First-principles data

formula  space group  case  theory  remark  result
rhombohedral GaAl4P4Sb  R3m, #160  -  HSE06 hybrid DFT  -  calculated bandgap 0.7 eV
Ti2CrCoPt2Al2  Pmmm  -0.75% uniaxial strain along [100]  DFT (PBEsol)  -  V/N 14 Å³ per atom
rhombohedral distrontium nitride  R-3m, #166  -  rVV10  -  V/N 29 Å³ per atom
orthorhombic Ag2SiSeTe2  Cmc21, #36  -  optB88-vdW  doubtful: the gap is so narrow that the bands may be inverted  m_e* 0.09 m_e
Hf3Cu2AgS8  R-3m  -  HSE06 hybrid DFT  -  formation enthalpy -1.2 eV atom⁻¹
trigonal Nb4Mo3Ni2  P-3m1, #164  -  SevenNet-l3i5 (machine-learned potential)  -  V/N 16 Å³ per atom
monoclinic AlGaIn6N6As2  Cm, #8  -  SG4  -  calculated bandgap 0.0 eV
tetragonal LaAu4Sn3  P4/mmm, #123  -  BLYP  -  calculated bandgap 0.0 eV